According to r2SCAN shifted to the HSE06 gap, TlIn5S8 (Cm) has a calculated E_onset − E_g of 0.18 eV, a photon energy hν at the 10 per micron onset of direct absorption of 3.18 eV, an α at 589 nm (direct transitions only) of 0.00 per μm and a photovoltaic efficiency limit of a 0.5 μm film from direct optical transitions of 7.9 %.